ωB97X-D3(BJ) predicts that the gas-phase silyl-transfer TS leading from the reactants VCl4 and SiH4 to the products V(SiH3)Cl3 and HCl (along the doublet reaction coordinate) has a bond-breaking V···Cl distance of 2.42 Å, a V-Cl Mayer bond order (breaking bond) of 0.67, a bond-breaking H···Si distance of 1.87 Å, a H-Si Mayer bond order (breaking bond) of 0.22, a V-Si distance (forming bond) of 2.67 Å and a MBO of the forming V–Si bond of 0.66.
optB88-vdW//rev-vdW-DF2 gives the reaction acac* + HCOOH* → Hacac* + HCOO* on Ir(100) (Hacac: acetylacetone (enol), acac: acetylacetonate) (remark: the same calculation in rev-vdW-DF2 missed its lab check; the barrier may be too low, as DFT didn't follow the whole path; a lower minimum lies just before the saddle) a barrier height from the separately adsorbed reactants of 0.11 eV.
PBEsol on rescaled r2SCAN geometries gives a free-standing 1.86 nm thick (110) film of cubic cobalt monosilicide (CoSi) (space group P2_13) (36 atomic layers thick, Si termination on both surfaces, each cut 0.58 Å above the underlying Co/Si plane, T = 300 K, I ∥ [1-10]) (remark: not checked against measurements; functionals differ widely on its moments) a ballistic conductance normalised to width of 5.41 G₀/nm, a ballistic conductance per unit area of 0.225 ×10¹⁵ S/m², a ballistic conductance per area normalized to the bulk value of 2.96, a conductivity normalised by its bulk value at the same constant τ of 2.38 and a majority-spin fraction of the ballistic conductance of 60 %.
PBEsol predicts that non-centrosymmetric orthorhombic Pca21 ZrO2 with Se on 3.12% of the anion positions (tetragonal-phase-mediated homogeneous ferroelectric switching, Zr32O62Se2 supercell, zero external stress) (remark: not checked against measurements; the tetragonal structure is no minimum here, so the path may pass by others) has an end-point energy difference of the switching path (final minus initial) at fixed dopant arrangement of 0.0 meV per formula unit and a Ps along c (ΔP/2) of 62.7 μC/cm².
BEEF-vdW on rescaled rev-vdW-DF2 geometries gives subsurface interstitial F under the Mo(111) surface (1.9 F atoms/nm², most stable site 2.15 to 4.3 Å deep) (remark: the same calculation in rev-vdW-DF2 missed its lab check on pure metals) a fluorine incorporation energy for μ_F = E(HF) − ½ E(H2) (gas-phase references, negative if exothermic) of 3.94 eV and an E_rel with respect to F_ads of 5.47 eV.
G0W0@ωB97X-D3(BJ)//ωB97X-D3(BJ) gives gaseous BiOF (name: fluorooxobismuth) an EB of occupied level 1 (numbered from the HOMO, degenerate levels grouped) of 10.5 eV.
r2SCAN+rVV10//rev-vdW-DF2 gives bond scission in adsorbed CH3CH2CH2CH2 yielding CH3CH2CH2CH* + H* on the Si/Ti-terminated (131) plane of the C54 polymorph of TiSi2 (Miller indices for a < b < c) (remark: not checked against measurements) a ΔE_rxn (species adsorbed separately) of 0.00 eV.
HSE06 on r2SCAN geometries predicts that an added nickel atom in amorphous SiO2 with OH/Si = 1/6 (EF = E_CBM − Eg/2) (remark: not checked against measurements; the glass is a bond-switching model) has a thermodynamically stable charge state of 1 e.
r2SCAN on HSE06 geometries predicts that an iridium substitutional on zirconium in monoclinic zirconium oxide (q = +1, S = 1, approximate C1 symmetry) (remark: the ground state is unsure) has a summed spin population Σρ(Ir) of 1.18 electrons, a summed spin population Σρ(O) of 0.79 electrons and a summed spin population Σρ(Zr) of 0.03 electrons.
optB88-vdW//rev-vdW-DF2 gives the surface reaction Al(CH3)2Cl2_ads → Al(CH3)Cl2_ads + CH3_ads on NiAl(100), Al termination (remark: this method puts whole depositions too far uphill) a ΔE_rxn (species adsorbed separately) of -0.99 eV.
r2SCAN predicts that a Zn atom (bonded to 4 O at 1.88 to 2.12 Å) in a-GaZnO (Ga:Zn = 1:2) (defect-free quenched configuration #3) (remark: such values missed their lab check; a learned potential made the glass) has a ⁶⁷Zn quadrupole coupling C_Q (eQV_zz/h) of 29.4 MHz and a quadrupolar asymmetry parameter ηQ of 0.55.
DD-PBE0 on HSE06 geometries gives a defect pair of a magnesium substitutional on gallium and a cadmium substitutional on gallium in wurtzite gallium(III) nitride (charge -1, spin 1/2, about Cs symmetry, nucleus: Ga with 4 N at 1.92 to 1.97 Å, 4.43 Å from the atom with the most spin, mean of 2 alike) a ⁶⁹Ga nuclear quadrupole coupling eQV_zz/h of -9.96 MHz and a Voronoi atomic spin population ρ of 0.001 electrons.
harmonic transition-state theory on RPBE//rev-vdW-DF2 predicts that the elementary step Ni(CO)4* → Ni(CO)3* + CO* over the Ni/Si termination of NiSi(111) after deposition of 7.8 Ni atoms per nm² (surface cell area 1.16 nm²) (remark: the saddle is mainly another motion than the bond's breaking; may be too fast, as any rise to the separated fragments isn't counted) has a log10 of the reactive uptake coefficient per gas-surface collision at T = 300 °C of 0.0.
HSE06 gives a defect pair of a tantalum substitutional on hafnium and an aluminum substitutional on hafnium in monoclinic hafnium dioxide (energetically preferred configuration in each charge state) (remark: not checked against measurements) a formation energy relative to the unstrained crystal at -1.5% hydrostatic volume strain, defect charge 0 of -161 meV, a formation energy relative to the unstrained crystal at +1.5% hydrostatic volume strain, defect charge 0 of 163 meV, a change in defect formation energy at -2% biaxial strain in the (001) plane for charge state 0 of -556 meV, a change in defect formation energy at +2% biaxial strain in the (001) plane for charge state 0 of 429 meV, a ΔEf (q = 0) at -1% strain under uniaxial stress along [100] of -58 meV and a ΔEf (q = 0) at +1% strain under uniaxial stress along [100] of 62 meV.
HSE06 on r2SCAN geometries gives an O atom (bonded to 4 In at 2.14 to 2.31 Å) in a-InGaO (In:Ga = 3:1) (defect-free quenched configuration #6) (remark: such values missed their lab check; a learned potential made the glass) a NQCC C_Q for ¹⁷O of -3.19 MHz.
optB88-vdW//rev-vdW-DF2 gives the elementary step SiH4* → SiH3* + H* on the Cl-precovered (8.9 per nm²) Si-terminated IrSi(011) surface, axes b < a < c (surface cell area 1.57 nm²) (remark: the same calculation in rev-vdW-DF2 missed its lab check on clean surfaces' barriers; any barrier to entering the layer is left out) an apparent activation barrier, referenced to the gas-phase reactant of 0.29 eV.
HSE06 predicts that Tc on Si's site in zinc-blende SiGe (space group F-43m) (an ordered alloy, in its lowest form at each charge) (remark: not checked against measurements) has a hydrostatic strain-induced shift in formation energy for charge state q = -1 at ΔV/V = -1.5%, with EF at the valence band maximum of 15 meV, a hydrostatic strain-induced shift in formation energy for charge state q = -1 at ΔV/V = +1.5%, with EF at the valence band maximum of -15 meV, a change in defect formation energy at -2% biaxial strain in the (001) plane, most favorable orientation, charge state -1, Fermi level at the VBM of -85 meV, a change in defect formation energy at +2% biaxial strain in the (001) plane, most favorable orientation, charge state -1, Fermi level at the VBM of -207 meV, a change in defect formation energy at -1% strain under uniaxial stress along [110] for charge state -1, most favorable orientation, Fermi level at the VBM of -67 meV and a change in defect formation energy at +1% strain under uniaxial stress along [110] for charge state -1, most favorable orientation, Fermi level at the VBM of -49 meV.
r2SCAN+rVV10 predicts that the reaction Ge-S + H2S → Ge-SH + H-S of one molecule with one Ge-S bond in amorphous GeS2 (at one 2.26 Å bond picked as typical, with the attacked Ge bonded to 4 S, and the leaving S to 2 Ge at an angle of 82° to the bond) (remark: this method missed its lab check on reaction energies; a learned potential made the glass) has an overall reaction energy from the free gas molecule and guest-free glass to the product (negative if downhill) of 0.18 eV.
LDA gives a bilayer of H-MoSeTe (Se-Mo-Te from the bottom) midway between AbA BcB and AbA CaC stacking (sites lettered from the bottom, anions in capitals) (remark: not checked against measurements) a stacking energy relative to AbA BcB of 29.17 meV per unit cell, a vertical distance between the nearest atomic planes of adjacent layers of 3.325 Å and a dipole potential step (upper vacuum relative to lower vacuum) of 1249.3 mV.
r2SCAN gives F_O-doped Zn2SnO4 (P4122) at 6.25% site fraction, 3.1×10²¹ F/cm³ (neutral charge state, periodic dopant images, 3 Zn and 1 Sn nearest neighbours, cell held at the pristine r2SCAN lattice, site symmetry 1, SOC neglected) (remark: not checked against measurements; another form is close in energy, and other methods may prefer it) a doped-to-undoped band velocity ratio at the Fermi surface, corrected for supercell band folding of 0.96, a spectral weight of the unfolded band at the Fermi surface of 93 %, a F-derived fraction of the band at the Fermi level EF of 3.4 % and a fraction of the band on the replaced host atom prior to doping, at the Fermi surface of 3.6 %.
HSE06 predicts that V_O–F complex near the a-Al2O3/a-SiO2 interface (5.2 angstroms inside the Al2O3 (amorphous) from interface 1) (remark: one site in one model; not checked against measurements) has a F dissociation energy to interstitial F 5.1 Å into a-Al2O3, EF at the CBM of a-Al2O3 of -0.91 eV.
r2SCAN gives Hg on Sn's site in rutile SnO2 (space group P42/mnm) (net spin 1 μB at charge +1 and 2 μB at charge 0) (remark: one charge would lose its carrier to a band; the carrier changes its orbital on the way; such barriers missed their lab check, and real ones can be far lower) a classical thermal barrier for electron capture from the 1D configuration-coordinate model, starting charge state +1 of 0.27 eV.
PBEsol on r2SCAN geometries predicts that gallium diffusion by exchange with a vacancy in orthorhombic zirconium disilicide (ZrSi2) (space group Cmcm) (on Si's site, paired with a Si vacancy, axes c < a < b) (remark: not checked against measurements) has a solute–vacancy binding energy (positive = attractive) of -0.09 eV.
transition-state theory on r2SCAN+rVV10 predicts that Pb_1 on Pt(111) (remark: this method missed its lab check on barriers; the program warned about an electronic state; only a scale, as the barrier is under 3 kT) has a hopping rate per path in the easiest direction at 400 °C of 1e+11 s⁻¹.